r2SCAN gives a Ga atom (bonded to 5 O; 3.92 Å from the defect) (the lower in shift of 2 such) at interstitial H (charge -1; as H on metal; nearest metals Ga at 1.7 Å, Zn at 1.9 Å, Ga at 2.4 Å, Ga at 2.6 Å and Ga at 3.2 Å) in a-InGaZnO₄ (cooling rate 3 K/ps) (remark: not checked against measurements; a learned potential made the glass; usually not the lowest form at this charge; without the cell's charged background, about 0.2 eV higher per unit of positive charge; with the core hole its sign may differ) an initial-state ΔBE(Ga 1s) vs. the Ga mean in the defect-free film of -0.49 eV and an initial-state ΔBE(Ga 1s) vs. the same atom without the defect of -0.36 eV.